{"formula": "K2TaNbO6", "sg": "Amm2", "case": "neutral interstitial O (O_{i}), 30-atom simulation cell, with respect to the elemental phases", "xc": "DFT (r2SCAN)", "formation energy [eV]": 1.8}
{"formula": "WMoTe4", "sg": "Cm", "case": "2D slab, 1-layer-thick film", "xc": "vdW-DF-cx", "theoretical band-gap energy [eV]": 1.1}
{"formula": "(001) Hf2ZrC3 surface", "sg": "Immm", "case": "4.9 Å slab", "xc": "DFT (PBEsol)", "average DOS within approximately ±0.2 eV of the Fermi level [states/eV per atom]": 0.526}
{"formula": "CaMg2Bi2", "case": "thin film exposing the (11-20) face, ca. 10 Å thick, outermost bismuth exchanged for arsenic", "xc": "revTPSS", "valence band maximum below the vacuum level [eV]": 3.9}
{"formula": "CdHg5SeS5", "sg": "Pm", "xc": "SevenNet-0+D3(BJ) (machine-learned potential)", "mean atomic volume [Å3/atom]": 26}
{"formula": "WSSe", "sg": "P3m1", "xc": "PBE+D3(BJ)", "mean atomic volume [Å3/atom]": 19}
{"formula": "GeBiSbSe4", "sg": "R3m", "xc": "DFT (LDA)", "elastic stiffness coefficient c33 [GPa]": 62.82, "elastic stiffness coefficient c44 [GPa]": 40.90, "Hill-averaged Poisson ratio": 0.233}
{"formula": "MgCdIn4O8", "sg": "F-43m", "xc": "DFT (PBE)", "remark": "doubtful", "hole effective mass (harmonic mean over directions) [m_0]": 7.513}
{"formula": "Hf2Zr3O10", "sg": "I4/mmm", "case": "N substituting for O (site 3 of 3), 5% N", "xc": "DFT (PBE)", "length of lattice vector a [angstrom]": 3.602, "lattice parameter c [angstrom]": 25.81, "mean dopant–neighbour distance over the 4 closest atoms [angstrom]": 2.232, "volumetric strain based on volume per atom [%]": 0.986}
{"formula": "PtNi6", "sg": "C2/m", "xc": "DFT (PBE)", "remark": "doubtful: it includes the strain energy of another functional's geometry", "formation energy from the elements [eV/atom]": 0.0}
{"formula": "InGa2BP4", "sg": "P3m1", "xc": "DFT (PBE)", "length of lattice vector a [angstrom]": 3.789, "lattice parameter c [angstrom]": 12.74}
{"formula": "AlGa5Se6", "case": "neutral Ga vacancy defect (VGa) (site 3 of 3) in a sheet, supercell of 36 atoms", "xc": "DFT (PBE)", "cell spin magnetic moment [μB]": 1, "maximum local spin moment [μB]": 0.112}